crystal, case, theory, remark, result
"SiO2 (amorphous, F coverage 4.1 nm⁻²)", "etch step (*O)2SiF2 + ClF3(g) → (*O)SiF3 + *OClF2 (ClF3 breaking the Si-O back bond; once the site has reacted with 1 HF), at the Si that starts bonded to F at 1.56, F at 1.57, O at 1.60 and O at 1.60 Å, whose 1.60 Å bond breaks, 1.45 nm² cell", r2SCAN+rVV10, "one patch of a glass that a learned potential made; one site of one small amorphous model; the surface is metastable, as it has a lower form", interatomic distance between the newly bonded Si and F atoms in the product 1.57 Å; interatomic distance between the newly bonded O and Cl atoms in the product 1.80 Å
amorphous Si3N4 with 4.3 NH2 and 4.3 NH per nm², "etch step (*N)2(*NH)SiF + HF(g) + HF(g) → (*N)(*NH)SiF2 + *NH + HF(g) (HF breaking the Si-N back bond (to *N), with a second HF as the proton's relay), at the Si that starts bonded to F at 1.61, N at 1.70, N at 1.78 and N at 1.82 Å, whose 1.78 Å bond breaks, 1.16 nm² cell", r2SCAN+rVV10, "its edge-sharing tetrahedra may be unusually reactive; one patch of a glass that a learned potential made; one site of one small amorphous model; the surface is metastable, as it has a lower form", interatomic distance between the newly bonded Si and F atoms in the product 1.66 Å; interatomic distance between the newly bonded N and H atoms in the product 1.02 Å